Computed values

According to CCSD(T)//ωB97X-D3(BJ), the vapor-phase ligand metathesis of MoF6 with SiH2I2 giving MoF5I and SiH2FI (remark: not checked against measurements) has an enthalpy change of the reaction at 298 K of -27.0 kJ mol⁻¹. According to r2SCAN+rVV10, the reaction Ru(cymene)(chd) → C16H21Ru* + H* (by C-H scission; Ru(cymene)(chd) = (1,3-cyclohexadiene)(p-cymene)ruthenium) on amorphous WO3 with 4.1 OH per nm² (a model of tungsten's native oxide) (1.46 nm² cell) (remark: not checked against measurements; one patch of a glass that a learned potential made) has a final-state energy with products adsorbed, relative to reactants at infinite separation of -0.10 eV.